Calculations on a defect pair of germanium substituting for aluminum and boron substituting for aluminum in wurtzite AlN [P6$_{3}$mc, No. 186] (charge 0, spin 1/2, about C1 symmetry, nucleus: N with 3 Al at 1.88 to 1.90 Å and 1 Ge at 1.95 Å, 1.95 Å from the atom with the most spin) with PBEsol on HSE06 geometries (remark: this charge is never the stable one) yield an isotropic ¹⁴N hyperfine coupling a of 32.2 MHz, an axial ¹⁴N hyperfine coupling b (A∥ = a + 2b) of 2.72 MHz, a quadrupole coupling eQVzz/h of ¹⁴N of 1.57 MHz and a net spin on the atom (in its Voronoi cell) of 0.065 electrons. With r²SCAN ΔSCF on HSE06 geometries, we obtain for an Al atom (bonded to 5 O at 1.86 to 1.98 Å; 1.8 Å from the defect's centre; 4.8 Å into the amorphous Al2O3 from the interface) at an O vacancy (charge 0; 4.3 Å into the amorphous Al2O3 from the interface) in a stack of Al$_{2}$O$_{3}$ film on the Si(001) substrate (remark: atoms' shifts narrowly missed their lab check; one small model of the interface; the frozen core made Al's shifts 12% off in test molecules) a core-level Al 2p binding-energy shift (relative to the mean line inside the amorphous Al2O3 without the defect) of -0.72 eV. Calculations on a Zn atom (bonded to 4 O; 2.72 Å from the defect) at an O vacancy (charge 0; the missing O was bonded to 1 Ga and 3 Zn; nearest metals Ga at 1.6 Å, Zn at 1.7 Å, Zn at 1.8 Å, Zn at 2.7 Å and Zn at 3.0 Å) in amorphous InGaZnO_x (In/Ga/Zn molar ratio 1/3/6) with LAK on r²SCAN geometries (remark: such values missed their lab check; a learned potential made the glass) yield a quadrupole coupling C_Q of ⁶⁷Zn of 27.9 MHz. With HSE06, we obtain for Au on Ga's site in luzonite Ga3AlAs4 [P-43m] (an ordered alloy) (remark: spin-orbit coupling matters here, and is left out; less sure for a partly filled d or f shell) a transition level above valence band (-1/-2) of 0.81 eV and a transition level below conduction band (-1/-2) of 0.86 eV. Calculations on a defect pair of zirconium substituting for silicon and gallium substituting for silicon in α-quartz SiO$_{2}$ [P3$_{2}$21, No. 154] (spin state with total moment 1 μB for defect charge 0 and 0 μB for defect charge -1) with HISS (remark: the pair isn't bound at some charges; such barriers missed their lab check, and real ones can be far lower) yield a Marcus capture barrier (hole capture at charge -1) of 0.07 eV. With HSE06, we obtain for an N vacancy decorated with 2 F atoms in the interfacial region of Al$_{2}$O$_{3}$ on Al$_{0.25}$Ga$_{0.75}$N(0001) (1.5 Å deep in Al$_{0.25}$Ga$_{0.75}$N, interface 1, Ga-face (0001) Al$_{0.25}$Ga$_{0.75}$N/Al$_{2}$O$_{3}$) (remark: one site in one model; the defect moves or rebonds away from this site; includes a wider rearrangement of the stack; not checked against measurements) a passivation reaction energy (negative if exothermic) exchanging atoms with F2 molecules (Fermi level at mid-gap of Al0.25Ga0.75N) of -6.78 eV and a passivation reaction energy (negative if exothermic) from 2 HF, releasing H2 (Fermi level at mid-gap of Al0.25Ga0.75N) of -0.97 eV. Calculations on barium substituting for aluminum in ordered Ga$_{0.75}$Al$_{0.25}$P [P-43m, No. 215] (alloy with ordered site occupancies) with HSE06 (remark: not checked against measurements) yield an emission width at 300 K (electron capture at charge 0) of 0.30 eV. With ωB97X-D3(BJ), we obtain for the reactant complex (RC) for RuF₅ + CH₃CH(CH₃)OH → Ru(CH₃CH(CH₃)O)F₄ + HF (protolysis, gas phase) (total spin 3/2) a H-F distance (bond that the reaction forms) of 2.32 Å and a H-F Mayer bond order (bond that the reaction forms) of 0.00. Calculations on the reaction SiHCl3* → SiHCl2* + Cl* on Ni/Si-terminated NiSi(111) precovered with 2.6 PF3 per nm² (1.16 nm² cell) with RPBE//rev-vdW-DF2 (remark: not checked against measurements) yield a reaction energy (each species adsorbed separately) of -0.58 eV. Calculations on the surface reaction Ir(CH$_{2}$CHCH$_{2}$)* → Ir(CH$_{2}$CHCH)* + H* over IrSi(011), Si-terminated, axes b < a < c, with a preadsorbed Cl density of 2.5 per nm² (periodic surface cell of 1.57 square nanometres) with r²SCAN+rVV10//rev-vdW-DF2 (remark: the same calculation in rev-vdW-DF2 missed its lab check on clean surfaces' barriers; the barrier may be too low, as DFT didn't follow the whole path) yield an activation barrier from the adsorbed reactant of 2.10 eV, a reverse activation barrier from the separately adsorbed products of 1.70 eV and an energy of the transition state less that on the clean surface, both relative to the gas of 0.41 eV. With PBE0-D3(BJ)/SMD//B3LYP-D4, we obtain for Si–O bond cleavage in the low-k organosilicate cluster model Si(CH$_{3}$)$_{2}$(OH)–OSiH$_{3}$ by HF$_{2}$⁻ with NH$_{4}$⁺ in aqueous solution (associative reaction path, 1 M etchant as a preformed complex, 3 added explicit waters) (remark: this method missed its lab check) a Gibbs energy barrier at 25 °C (largest rise from the reactants or any minimum reached first) of 75.2 kJ/mol and a log10 of the Eyring rate per bond in s⁻¹ (25 °C, 1 mol/L of preassociated etchant) of -0.4. With r2SCAN, we obtain for an O atom (bonded to 4 In; to 3 In without the defect; 3.02 Å from the defect) at an O vacancy with one H 3.2 Å away (charge -1; as H on metal; the missing O was bonded to 3 In and 1 Ga; the metals nearest to the vacant site are Ga at 1.7 Å, In at 1.8 Å, In at 2.5 Å, Ga at 3.6 Å and Ga at 3.7 Å) in amorphous indium gallium oxide with an atomic In:Ga ratio of 1:1 (remark: such values missed their lab check; a learned potential made the glass; metals trap two of the electrons, and in HSE06 such forms are almost never as stable as charge +1) a quadrupole coupling C_Q of ¹⁷O of -3.29 MHz and a field-gradient asymmetry η of 0.49. Calculations on the aqueous cleavage of the Si-H bond of SiH(GeH3)(OH)-H (a cluster model of SiGe) by F⁻ (3 further explicit waters, etchant at 1 mol/L, associative path) with DLPNO-CCSD(T)/CBS//B3LYP-D4 plus ωB97M-V/SMD solvation (remark: this method missed its lab check; rough, as its top isn't a saddle) yield a Gibbs energy barrier at 25 °C (largest rise from the reactants or any minimum reached first) of 93.4 kJ/mol and a log10 of the Eyring rate per bond in s⁻¹ (25 °C, 1 mol/L of etchant) of -3.6. Calculations on monoclinic (P21/c) ZrO2 with La on 6.25% of the cation sites and Cl on 3.12% of the anion sites (stress-free, one quasi-random Zr30La2O62Cl2 cell) with r2SCAN (remark: not checked against measurements) yield a shortest edge of the pseudocubic cell of 5.195 Å, a middle edge of the pseudocubic cell of 5.323 Å and a longest edge of the pseudocubic cell of 5.325 Å. With optB86b-vdW on r²SCAN geometries, we obtain for vanadium in an interstitial position in TiSi$_{2}$ [Cmcm, No. 63] (remark: not checked against measurements) a solution energy (against bulk V) of 2.61 eV. Calculations on Sn on Ga's site next to Zn on Ga's site in β-Ga2O3 [C2/m] (charge +1, spin 1/2, on the Ga site with 4 O at a mean 1.84 Å and the Ga site with 6 O at a mean 2.00 Å, about Cs symmetry, nucleus: O with 3 Ga at 1.84 to 1.92 Å, 2.78 Å from the atom with the most spin, mean of 2 alike) with r²SCAN on HSE06 geometries yield a quadrupole coupling eQVzz/h of ¹⁷O of 6.60 MHz and a net spin on the atom (in its Voronoi cell) of 0.023 electrons. Calculations on Al$_{2}$MgO$_{4}$ [Fd-3m, No. 227] (spinel, shear system (111)[1-10], other stress components relaxed) with HSE06 on r²SCAN geometries (remark: the same calculation in r2SCAN missed its lab check; in r2SCAN an instability sets in before the peak) yield an ideal shear strength (estimated at r2SCAN's peak strain) of 18.3 GPa. Calculations on the gas-phase reaction of NbI$_{5}$ with CH$_{3}$CH(CH$_{3}$)OH to form Nb(CH$_{3}$CH(CH$_{3}$)O)I4 by proton transfer and HI elimination with PBE0-D3(BJ)//ωB97X-D3(BJ) (remark: the same calculation in ωB97M-V missed its lab check on activation energies) yield an activation enthalpy at 298 K (from separated reactants, singlet path) of -4.4 kJ/mol. Calculations on an O atom (bonded to 2 In and 1 Ga; 3.72 Å from the defect) at interstitial H (charge +1; as a hydroxyl; nearest metals Ga at 2.3 Å, In at 2.4 Å, In at 2.6 Å, Ga at 2.7 Å and In at 2.9 Å) in amorphous In-Ga oxide (In:Ga = 1:2) with HSE06 on r²SCAN geometries (remark: such values missed their lab check; a learned potential made the glass) yield a quadrupole coupling C_Q of ¹⁷O of 4.01 MHz. With PBEsol on HSE06 geometries, we obtain for a defect pair of fluorine in an interstitial position and niobium substituting for hafnium in baddeleyite-type HfO$_{2}$ (charge +1, spin 1/2, about C1 symmetry, nucleus: Hf with 7 O at 2.06 to 2.27 Å and 1 F at 2.23 Å, 2.2 Å from the atom with the most spin) (remark: the isotropic part lacks core polarization) an isotropic ¹⁷⁷Hf hyperfine coupling a of -7.06 MHz and an axial ¹⁷⁷Hf hyperfine coupling b (A∥ = a + 2b) of 1.04 MHz. Calculations on Si self-diffusion along the Σ5 (001) twist grain boundary in diamond-cubic Si (defect charge state 0) with PBEsol (remark: not checked against measurements) yield an activation energy including any defect formation (along [310]) of 2.81 eV and an activation energy including any defect formation (along [-130]) of 2.88 eV. Calculations on gaseous MoHCl (name: chlorohydridomolybdenum) with G0W0@ωB97X-D3(BJ)//ωB97X-D3(BJ) (remark: not checked against measurements) yield a binding energy of occupied level 7 (counted from the highest, with levels of like energy grouped) of 11.4 eV, a binding energy of occupied level 8 (counted from the highest, with levels of like energy grouped) of 12.0 eV, a binding energy of occupied level 9 (counted from the highest, with levels of like energy grouped) of 12.4 eV, a binding energy of occupied level 10 (counted from the highest, with levels of like energy grouped) of 12.7 eV and a binding energy of occupied level 11 (counted from the highest, with levels of like energy grouped) of 23.9 eV. With DD-PBE0 on HSE06 geometries, we obtain for As on Ge's site next to a vacancy of O in rutile GeO2 [P42/mnm] (charge 0, spin 1/2, about Cs symmetry, nucleus: O with 2 Ge at 1.84 to 1.85 Å and 1 As at 2.00 Å, 3.49 Å from the atom with the most spin, mean of 2 alike) (remark: this charge is never the stable one) an isotropic ¹⁷O hyperfine coupling a of -18.0 MHz, an axial ¹⁷O hyperfine coupling b (A∥ = a + 2b) of -2.83 MHz, a quadrupole coupling eQVzz/h of ¹⁷O of 7.62 MHz and a net spin on the atom (in its Voronoi cell) of 0.017 electrons. Calculations on gaseous MoO2(acac) (name: (acetylacetonato)dioxomolybdenum) with binary-encounter-Bethe (BEB) theory on G0W0 levels//ωB97X-D3(BJ) (remark: not checked against measurements) yield a peak total electron-impact ionization cross section of 22.9 Å² and an electron energy at the peak of the ionization cross section of 84 eV.